Computed values

At the PET-MAD-S 1.6 (machine-learned potential) level, ordered MgSn0.75Ge0.25Sb2 in P1, #1 shows an isotropic shear modulus μ (Hill approximation) of 16.93 GPa, a Hill-averaged Young's modulus of 44.44 GPa, a VRH Poisson's ratio of 0.312, a longitudinal wave speed c_L in a polycrystal of 3.679 km s⁻¹, an isotropic aggregate V_S of 1.921 km s⁻¹ and a Debye temperature from elastic wave velocities of 197.6 K.
At the HSE06 level, GaAl3P3As in P3m1 shows a theoretical lowest direct band-gap energy E_dir of 2.454 eV, an isotropic shear modulus μ (Hill approximation) of 49.78 GPa, a Hill-averaged Young's modulus of 125.0 GPa, a stiffness matrix element C11 of 158.5 GPa, a stiffness matrix element C12 of 55.92 GPa and a stiffness matrix element C13 of 39.55 GPa.